| crystal | case | functional | remark | result |
|---|---|---|---|---|
| bare cubic TaN(100), distorted | reaction MoCl5 → MoCl4* + Cl*, 1.54 nm² cell, gas at 10 Pa | transition-state theory on rev-vdW-DF2//r2SCAN+rVV10 | this method missed its lab check on sticking probabilities; a structure isn't fully relaxed; from a constrained structure, not a true saddle; includes a rearrangement of the surface; its electronic state is in doubt; the ideal slab's distortion is peculiar to this cell; with estimated vibrations | log10 of the forward turnover frequency in s⁻¹ at 250 °C, neglecting the reverse reaction 4.1 |
| Cu(111) (clean surface) | (tert-butylimido)tris(dimethylamido)tantalum adsorbed on a full inhibitor layer of aniline (bound by aniline → C6H6N* + ½ H2; 5.4 per nm²), 1.48 nm² supercell | rev-vdW-DF2//r2SCAN+rVV10 | not checked against measurements | energy change on adsorption of the intact molecule (negative if bound) -0.62 eV |